Simulation summary

DFT (PBEsol) predicts that HfSiC₂ in P3m1 (on the lattice of TiSiC2) has a mean distance to the nearest neighbour of 1.906 Å and a mean distance from the Hf site to its 4 nearest neighbours of 2.042 Å.

DFT (r2SCAN) predicts that TiHfCN in Pm (+1.6% uniaxial strain along [001], other dimensions held) has a mean distance to the nearest neighbour of 2.190 Å, a shortest distance from Hf to its first shell of neighbours of 2.210 Å and a longest distance from Hf to its first shell of neighbours of 2.300 Å.

DFT (PBE) gives an atomically thin sheet of vanadium disulfide (on the lattice of TaS2) a mean distance to the nearest neighbour of 2.419 Å, a height between the outermost atoms of 2.917 Å and a mean distance from the V site to its 6 nearest neighbours of 2.419 Å.

DFT (r2SCAN) gives an atomically thin sheet of NbS₂Cl₂ (on the lattice of NbS2Br2) a mean distance to the nearest neighbour of 2.349 Å, a height between the outermost atoms of 4.018 Å and a mean distance from the Cl site to its 2 nearest neighbours of 2.653 Å.

DFT (PBE) gives Fe6Co in C2/m (+1.6% biaxial strain in the (001) plane, other dimensions held) a mean distance to the nearest neighbour of 2.466 Å, a shortest distance from Fe to its first shell of neighbours of 2.466 Å and a longest distance from Fe to its first shell of neighbours of 2.516 Å.

DFT (PBE) predicts that Sc2GeSiO7 in Cm (on the lattice of In2GeSiO7) has a mean distance to the nearest neighbour of 1.784 Å and a mean distance from the Sc site to its 6 nearest neighbours of 2.183 Å.

DFT (r2SCAN) predicts that BaYCu₂O₅ in P4/mmm (-2.25% biaxial strain in the (001) plane, other dimensions held) has a mean distance to the nearest neighbour of 2.056 Å, a shortest distance from Cu to its first shell of neighbours of 1.915 Å and a longest distance from Cu to its first shell of neighbours of 1.996 Å.

DFT (r2SCAN) predicts that BaLi2 in P6/mmm (on the lattice of BaAu2) has a mean distance to the nearest neighbour of 3.030 Å and a mean distance from the Li site to its 3 nearest neighbours of 2.799 Å.

DFT (PBE) gives spinel silicon nitride (+3.6% shear strain between [001] and [110]) a mean distance to the nearest neighbour of 1.812 Å, a shortest distance from N to its first shell of neighbours of 1.764 Å and a longest distance from N to its first shell of neighbours of 1.895 Å.

DFT (PBE) gives 4H-germanium in P6₃/mmc (+3.6% shear strain between [1-100] and [11-20]) a mean distance to the nearest neighbour of 2.482 Å, a shortest distance from Ge to its first shell of neighbours of 2.482 Å and a longest distance from Ge to its first shell of neighbours of 2.516 Å.

DFT (PBEsol) gives nickel oxide in Fm3̄m (+2% biaxial strain in the (001) plane, other dimensions held) (remark: not the ground state) a mean distance to the nearest neighbour of 2.055 Å, a shortest distance from Ni to its first shell of neighbours of 2.055 Å and a longest distance from Ni to its first shell of neighbours of 2.096 Å.

DFT (PBE) predicts that CsRbClI in R3m (on the lattice of CsKClI) has a mean distance to the nearest neighbour of 3.466 Å and a mean distance from the Rb site to its 6 nearest neighbours of 3.500 Å.